Task: estimate the r2SCAN+rVV10 result for mercury indium selenide (HgIn2Se4) (I-4).
Answer: mass per unit volume 6.20 g cm⁻³, ΔE vs. competing phases -22 meV/atom and cohesive energy E_c 2.98 eV per atom
In experiments on it, the density is 6.3 g/cm³ (defect chalcopyrite).

Q: What does r2SCAN meta-GGA give for Y5Pd2Te2 (Cmcm)?
A: The mass per unit volume is 6.42 g cm⁻³, the ΔE vs. competing phases is 36 meV/atom, the cohesive energy E_c is 4.78 eV per atom and the density of states at the Fermi energy is 0.87 per eV per atom.

Q: What does r2SCAN meta-GGA give for Dy2MgCo2 (Immm)?
A: The mass per unit volume is 7.85 g cm⁻³, the ΔE vs. competing phases is 55 meV/atom and the density of states at the Fermi energy is 0.51 per eV per atom.

Task: estimate the r2SCAN meta-GGA result for Co3Ir (Pm-3m).
Answer: mass per unit volume 12.71 g cm⁻³, ΔE vs. competing phases 18 meV/atom, cohesive energy E_c 5.31 eV per atom and density of states at the Fermi energy 0.80 per eV per atom

Q: What does r2SCAN meta-GGA give for Ti3C2As (P63/mmc)?
A: The mass per unit volume is 5.51 g cm⁻³, the ΔE vs. competing phases is -5 meV/atom, the cohesive energy E_c is 6.37 eV per atom and the density of states at the Fermi energy is 0.57 per eV per atom.

Task: estimate the r2SCAN meta-GGA result for Ba3Ir2O9 (R-3c).
Answer: mass per unit volume 7.65 g cm⁻³, ΔE vs. competing phases -27 meV/atom and cohesive energy E_c 5.19 eV per atom

Q: What does r2SCAN meta-GGA give for LiPdPt6 (Fm-3m)?
A: The mass per unit volume is 18.10 g cm⁻³, the ΔE vs. competing phases is -1 meV/atom, the cohesive energy E_c is 5.23 eV per atom and the density of states at the Fermi energy is 1.05 per eV per atom.

Q: What does r2SCAN meta-GGA give for beta-lithium metatitanate (C2/c)?
A: The mass per unit volume is 3.46 g cm⁻³, the ΔE vs. competing phases is -56 meV/atom and the cohesive energy E_c is 5.60 eV per atom.
In the lab, it shows a density of 3.43 g/cm³.

Task: estimate the GGA-PBEsol result for PbSe2 (I4/mcm).
Answer: mass per unit volume 7.72 g cm⁻³, ΔE vs. competing phases 39 meV/atom and density of states at the Fermi energy 0.07 per eV per atom

Q: What does r2SCAN meta-GGA give for defect chalcopyrite HgGa2Se4 (I-4)?
A: The mass per unit volume is 5.95 g cm⁻³, the ΔE vs. competing phases is -31 meV/atom and the cohesive energy E_c is 2.93 eV per atom.
In experiments on it, the density is 6.18 g/cm³ (defect chalcopyrite).

Q: What does r2SCAN meta-GGA give for LiEuH3 (Pm-3m)?
A: The mass per unit volume is 5.22 g cm⁻³, the ΔE vs. competing phases is -8 meV/atom, the cohesive energy E_c is 2.76 eV per atom and the density of states at the Fermi energy is 0.04 per eV per atom.

Task: estimate the r2SCAN meta-GGA result for LiCuGa2Se4 (I-4).
Answer: mass per unit volume 4.87 g cm⁻³, ΔE vs. competing phases 5 meV/atom and cohesive energy E_c 3.47 eV per atom